Compound	Case	Theory	Remark	Mean absolute ⁷¹Ga quadrupolar coupling constant C_Q over all sites [MHz]	Average absolute nuclear quadrupole coupling constant (C_Q) of ⁷¹Ga for the 18 sites with 4-fold oxygen coordination [MHz]	Average absolute nuclear quadrupole coupling constant (C_Q) of ⁷¹Ga for the 5 sites with 5-fold oxygen coordination [MHz]
low-density non-crystalline InGaZnO4 (mass density 5.53 g/cm³)	24 Ga atoms, quenched sample no. 7, free of defects	HSE06 on r2SCAN geometries	such values missed their lab check; a learned potential made the glass	18.2	18.6	14.3